DFT (r2SCAN) predicts that the (010) surface of AgZn3InS5 (P1) has a surface energy σ of 0.38 J/m^2.
DFT (r2SCAN) predicts that a MnBe2Si(20-25) slab (#160) has a surface energy σ of 1.47 J/m^2.
r2SCAN+rVV10 gives a Bi3SbS6(10-2) slab (#11) a surface energy σ of 0.30 J/m^2.
DFT (r2SCAN) gives a Hf2CuGe4(131) slab (#63) a surface energy σ of 1.50 J/m^2.